Mg2SeTe (P4/mmm) was studied in DFT-LDA (remark: doubtful), where its reciprocal of the direction-averaged inverse hole effective mass equals 0.316 mₑ.
Within GGA-PBEsol, nickel niobate (C2/m) (remark: doubtful) is found to have a reciprocal of the direction-averaged inverse hole effective mass of 1.358 mₑ.
LuYO4 (Cm) was studied in r²SCAN (remark: doubtful), where its reciprocal of the direction-averaged inverse hole effective mass equals 2.095 mₑ.
BiSeO (I4/mmm) was studied in HSE (remark: doubtful), where its reciprocal of the direction-averaged inverse hole effective mass equals 0.584 mₑ.
Within DFT-LDA, MgLa2ZrO6 (R-3) is found to have a reciprocal of the direction-averaged inverse hole effective mass of 1.118 mₑ.
Within r²SCAN, Ba2YSbO6 (R-3) (remark: doubtful) is found to have a reciprocal of the direction-averaged inverse hole effective mass of 1.382 mₑ.
Within r²SCAN, Y2InBiO7 (Ama2) (remark: doubtful) is found to have a reciprocal of the direction-averaged inverse hole effective mass of 2.036 mₑ.
Within DFT-LDA, Tl2AlH5 (P4/mmm) (remark: doubtful) is found to have a reciprocal of the direction-averaged inverse hole effective mass of 0.392 mₑ.
Within optB88-vdW, AuN2Te (P-1) (remark: doubtful) is found to have a reciprocal of the direction-averaged inverse hole effective mass of 1.958 mₑ.
Within r²SCAN, LaLuNb2O8 (I-4) (remark: doubtful) is found to have a reciprocal of the direction-averaged inverse hole effective mass of 1.923 mₑ.
Within r2SCAN+D3(BJ)-ATM, Mg3Al2O6 (R3m) is found to have a reciprocal of the direction-averaged inverse hole effective mass of 2.953 mₑ.
Within r²SCAN, Cu2InAlS3Se (P1) is found to have a reciprocal of the direction-averaged inverse hole effective mass of 0.552 mₑ.